{"formula": "gaseous SiH2MeCl", "case": "name: chloro(methyl)silane", "xc": "ωB97M-V without VV10//ωB97X-D3(BJ)", "dipole moment [D]": 1.84}
{"formula": "a-InGaZnO4 (low density, 5.53 g/cc)", "case": "Ga atom (neighbours O at 1.83, 1.84 and 1.86 Å; nearest metal In at 2.94 Å; 1.67 Å from the defect) with the most spin in its sphere at an O vacancy (charge +1; the missing O was bonded to 2 In, 1 Ga and 1 Zn; nearest metals Ga at 1.7 Å, Zn at 2.0 Å, In at 2.5 Å, In at 2.9 Å and Ga at 3.2 Å)", "xc": "r2SCAN", "remark": "not checked against measurements; a learned potential made the glass; this method's Ga and In couplings were 30 to 70% too small in two measured radicals; the isotropic part lacks core polarization; this form is never the stable one in HSE06", "isotropic ⁶⁹Ga hyperfine coupling [MHz]": 1382, "principal ⁶⁹Ga hyperfine value (smallest in size) [MHz]": 1323, "principal ⁶⁹Ga hyperfine value (middle in size) [MHz]": 1326, "principal ⁶⁹Ga hyperfine value (largest in size) [MHz]": 1496}
{"formula": "a shorted capacitor of polar (Pca21) Hf0.5Zr0.5O2 (111) between Ru(0001) electrodes", "case": "6 cation planes thick, ordered alloy, hcp Ru strained to fit the film, abrupt single-domain model, polarization counted from cubic fluorite, with 1/2 O removed for each outermost cation at its top interface, polarized toward the top interface", "xc": "RPBE on r2SCAN+rVV10 geometries", "remark": "not checked against measurements", "out-of-plane electric field in the film (negative if it opposes the polarization) [MV/cm]": -1.0}
{"formula": "isolated He⁰–Pb⁰ atom pair", "case": "lowest electronic state found, classical scattering by the repulsive part of the potential, by centre-of-mass energy", "xc": "scalar-relativistic CCSD(T)", "remark": "not checked against measurements", "momentum-transfer cross section (at 100 eV) [Å²]": 1.98, "momentum-transfer cross section (at 300 eV) [Å²]": 1.01, "momentum-transfer cross section (at 1000 eV) [Å²]": 0.429, "momentum-transfer cross section (at 3000 eV) [Å²]": 0.170}
{"formula": "titanium diboride (TiB2)", "sg": "P6/mmm", "case": "interstitial Co atom", "xc": "RPBE on r2SCAN geometries", "remark": "not checked against measurements; may not be converged with the cell's size", "solution energy (against bulk Co) [eV]": 6.89}
{"formula": "Co_4/1T-HfS2 (monolayer)", "case": "unreacted with the surface", "xc": "rev-vdW-DF2", "remark": "the same calculation in r2SCAN+rVV10 missed its lab check; the flat form isn't level", "energy of the heaped or upright form less the flat-lying form [eV]": 1.96}
{"formula": "aqueous F⁻ etch step on SiN_x (cage cluster Si4(NH)6, Si-N bond broken at corner Si(OH)-NH, other corners H-passivated)", "case": "3 further explicit waters, etchant at 1 mol/L, an alternative to the lowest path found, associative path", "xc": "LC-ωPBE-D3(BJ)/SMD//B3LYP-D4", "remark": "this method missed its lab check; ωB97M-V's Si-N barriers are far below those from measured etch rates", "Gibbs energy barrier at 25 °C (largest rise from the reactants or any minimum reached first) [kJ/mol]": 53.7}
{"formula": "amorphous Si3N4 with surface densities of 4.3 NH2 and 4.3 NH per nm²", "case": "reaction N-H* + Hf(NMe2)4 → N-Hf(NMe2)3* + HNMe2 (Hf(NMe2)4 = tetrakis(dimethylamido)hafnium) at a full inhibitor layer of dichlorodimethylsilane (bound by SiMe2Cl2 + H* → SiC2H6Cl* + HCl; 2.6 per nm²), less one molecule per cell,, 1.16 nm² cell, gas at 10 Pa", "xc": "transition-state theory on r2SCAN+rVV10", "remark": "not checked against measurements; its edge-sharing tetrahedra may be unusually reactive; one patch of a glass that a learned potential made; the slab has a lower form; with estimated vibrations", "Arrhenius activation energy of the reaction from the adsorbed state (250 °C) [eV]": 0.84, "log10 of the prefactor of the reaction from the adsorbed state in s⁻¹ (250 °C)": 9.1, "log10 of the rate constant of the reaction from the adsorbed state in s⁻¹ (250 °C)": 1.0, "log10 of the reverse rate constant in s⁻¹ (250 °C)": 4.3, "log10 of the reaction probability per collision (250 °C)": -10.6}
{"formula": "N_O defect in a-In-Ga-Zn-O with a cation ratio of In:Ga:Zn = 1:4:1", "case": "at an O site originally bonded to Ga at 1.87 Å, Ga at 2.10 Å, In at 2.18 Å", "xc": "HISS", "remark": "a learned potential made the glass; not checked against measurements, and a related check on crystals missed; one site in one model", "reaction energy of filling the O vacancy (negative if favourable) (from ½N2, charge 0 when empty and -1 when filled, Fermi level at the conduction band minimum) [eV]": -0.23, "reaction energy of filling the O vacancy (negative if favourable) (from ½N2, charge +2 when empty and -1 when filled, Fermi level at the conduction band minimum) [eV]": -0.04}
{"formula": "gaseous Si(NMe2)3", "xc": "PBE0-D3(BJ)", "Si-N distance (centre to ligand) [Å]": 1.728, "intrinsic atomic orbital charge on the central Si [e]": 1.02, "Bader charge on the central Si [e]": 2.32}
{"formula": "anatase TiO2 with 2 In for Ti and 2 interstitial H in 8 formula units", "case": "lowest arrangement found, stress-free", "xc": "HSE06 on r2SCAN+rVV10 geometries", "remark": "the same calculation in r2SCAN+rVV10 missed its lab check; these methods wrongly put other TiO2 phases below rutile", "energy relative to the rutile phase [meV per formula unit]": 5.3}
{"formula": "1L H-WSTe (Te-W-S, Te side down) on 1L WSe2 in the AbA CaC configuration", "case": "sites lettered from the bottom, anions in capitals, strained to a common lattice", "xc": "rev-vdW-DF2 with spin-orbit coupling", "remark": "not checked against measurements", "valence band maximum relative to the vacuum above (at 0.06 of the way from Γ to K) [eV]": -5.938, "share of the valence band maximum on layer 1 from the bottom [%]": 3, "share of the valence band maximum on layer 2 from the bottom [%]": 97, "conduction band minimum relative to the vacuum above (at K) [eV]": -5.133, "share of the conduction band minimum on layer 1 from the bottom [%]": 100, "share of the conduction band minimum on layer 2 from the bottom [%]": 0.00}